Calculated properties

## Mo (Im-3m), ordered alloy with Fe on 1 of 16 Mo sites, neutral Mo15Fe cell of symmetry Pm-3m, in tension along [100], other stresses relaxed
r2SCAN results
minimum Mo–Mo distance at maximum stress among atoms that are neighbors in the unstrained crystal: 2.77 Å
d_max(Mo–Mo) at peak stress over the neighbour pairs of the undeformed lattice: 3.54 Å
shortest Mo–Fe bond length at peak stress among bonds present in the unstrained crystal: 2.77 Å
largest separation of initially neighbouring molybdenum and iron atoms at the highest stress reached: 3.53 Å